Calculated properties

Crystal & Case & Theory & Remark & Result \\
\hline
Si(100)-(2×1) with every dimer capped by one OH and one H, the OH groups aligned on one side of the row & Zr atom (bonded to 4 Cl, and to 2 O of the surface) of intact adsorbed ZrCl4, at a coverage of 0.85/nm² & r²SCAN ΔSCF on r²SCAN+rVV10 geometries & not checked against measurements; less sure for a transition metal in a compound & initial-state part of the Zr 3d5/2 shift (relative to Zr bonded to 4 Cl in gaseous ZrCl4) -1.06 eV \\
pristine ($\bar{1}$11) facet of m-ZrO$_2$ & surface Zr atom (bonded to 6 O and H, and to C of the adsorbate; 1.5 Å below the adsorbate-free surface's top heavy atom) beside intact adsorbed Hf(NEtMe)4, at a coverage of 0.75/nm² & r²SCAN ΔSCF on r²SCAN+rVV10 geometries & its lab check passed, but had no case like this; less sure for a transition metal in a compound & initial-state part of the Zr 3d5/2 shift (relative to the substrate's own line) -0.05 eV \\